DFT results

According to DFT-LDA, RbK₃Ga₄H₄ (Pm) (remark: doubtful: it includes the strain energy of another functional's geometry) has a formation enthalpy of -0.25 eV atom⁻¹.
At the HSE06 hybrid DFT level, tau-MnAl (P4/mmm) shows a net magnetic moment μ of 1.84 μ_B/atom.
At the HISS level, SrPd₃B (Imma) shows an electronic density of states near the Fermi level (within about 0.2 eV) of 0.212 states/eV per atom.
According to rVV10, C2Cl4N3P (Cmcm) (+0.5% biaxial strain in the (001) plane) has an orientationally averaged effective hole mass (harmonic average) of 1.747 m₀, a strain energy per atom of 0.123 meV per atom and a mean biaxial stress (tension positive) of 0.203 GPa.